{"formula": "IrPtCuGa", "sg": "F-43m", "xc": "DFT (r2SCAN)", "room-temperature resistivity [uOhm cm]": 5.0}